DFT results

## Au6 Ca1 La5 [Immm], (100) face, thickness t = 7.9 Å
optB88-vdW results
remark: doubtful: it includes the strain energy of another functional's geometry
surface energy σ: 1.04 J m-2

## Mg1 Se1 Si1 Te3 Tl2 [Cm]
DFT-r2SCAN results
formation enthalpy: -0.56 eV atom⁻¹

## Al3 Co1 Pd2 [P4/mmm], substitutional ruthenium impurity at the cobalt site, 1 in every 4 substituted
r2SCAN+rVV10 results
ΔE_sub: -0.62 eV

## Cu3 Pt2 [P42/m], neutral copper monovacancy (next to 6 Cu and 6 Pt), copper-rich, 40 atoms/cell
optB88-vdW results
remark: doubtful: it includes the strain energy of another functional's geometry
formation energy E_f: 1.49 eV

## Ba1 Pd1 Rh1 Sb2 [P4/nmm], (100) face, thickness t = 7.0 Å
optB88-vdW results
remark: doubtful: it includes the strain energy of another functional's geometry
surface energy σ: 0.91 J m-2

## Ca2 O5 W1 [C2], substitutional cadmium impurity at the calcium site, 1 in every 8 substituted
DFT-HSE06 results
calculated widest band gap in the vicinity of the Fermi level: 5.019 eV
calculated E_LUMO − E_HOMO: 5.019 eV

## Al1 Cl6 Rh1, substitutional cobalt impurity at the rhodium site in a sheet, 1 in every 4 substituted
HSEsol results
calculated widest band gap in the vicinity of the Fermi level: 3.178 eV
calculated E_LUMO − E_HOMO: 3.178 eV

## SrCuNiP2 [I-4m2], Co substituting for Ni, 1 in 5
DFT-r2SCAN results
DOS within ~0.4 eV of E_F: 0.377 states/eV per atom

## FeRhCo2 [I-4m2], (100) surface, 3.6 Å film
DFT-r2SCAN results
WF: 4.44 eV

## WMo2Cr [P4mm], Ta substituting for W, 1 in 8
DFT-PBEsol results
DOS within ~0.4 eV of E_F: 0.649 states/eV per atom

## Pb3SnSSe3 [Cm], (010) surface, 10.6 Å film
HSE12+SOC results
remark: doubtful: it includes the strain energy of another functional's geometry
surface energy σ: 0.27 J m-2

## Cd1 Cl3 K1 [Imma]
DFT-HSE06 results
calculated widest band gap in the vicinity of the Fermi level: 3.690 eV
calculated E_LUMO − E_HOMO: 3.690 eV

## Bi2 Cl2 Mg1 Mn1 S4 [C2/m]
DFT-PBEsol results
remark: not the ground state
largest local magnetic moment (spin contribution): 4.195 μ_B

## ordered W0.4Mo0.6Se2, substitutional tantalum impurity at the molybdenum site (site 3 of 3) in a sheet, 11.1% Ta doping
DFT-HSE06 results
calculated widest band gap in the vicinity of the Fermi level: 1.795 eV
calculated E_LUMO − E_HOMO: 0.000 eV

## BaIrRhCu [R3m], (11-20) surface, 4.3 Å film
DFT-r2SCAN results
WF: 3.88 eV

## Mn3CrCo4Ge4 [C2/m]
PET-OMat-S (machine-learned potential) results
bulk modulus B_0: 148 GPa

## 2H-TaS2 [P63/mmc]
DFT (LDA) results
remark: doubtful: the average over energy may be far from the value at the Fermi level itself, and can even change the other way
DOS within ~0.2 eV of E_F: 0.793 states/eV per atom

## Co3 Si5 V1 [I-4m2]
DFT-r2SCAN results
DOS within ~0.4 eV of E_F: 0.343 states/eV per atom

## Pt1 Si2 Y3 Zn3 [P-62m], (10-10) face, thickness t = 11.7 Å
DFT (LDA) results
remark: doubtful: it includes the strain energy of another functional's geometry
surface energy σ: 1.60 J m-2

## Te6 Ti2 Zr1 [P-31m]
HSE12s results
DOS within ~0.4 eV of E_F: 0.244 states/eV per atom

## Hf1 Se4 Te1, substitutional yttrium impurity at the hafnium site in a sheet, 16.7% Y doping
DFT-HSE06 results
calculated widest band gap in the vicinity of the Fermi level: 1.491 eV
calculated E_LUMO − E_HOMO: 0.000 eV

## B1 Nb4 Si1 [P4/mcc], (101) face, thickness t = 3.8 Å
DFT-HSE06 results
calculated bandgap energy: 0.00 eV

## Au2 Co1 Sc3 [P4/mmm]
DFT-r2SCAN results
DOS within ~0.4 eV of E_F: 0.611 states/eV per atom
electron spin polarization in an energy window around E_F: 8.60 %
G_H: 42.65 GPa
Hill Young's modulus E_H: 113.3 GPa
second-order elastic constant C11: 156.8 GPa
second-order elastic constant C12: 70.79 GPa

## Ti3 W4 [R-3m]
DFT-PBEsol results
formation enthalpy: -0.03 eV atom⁻¹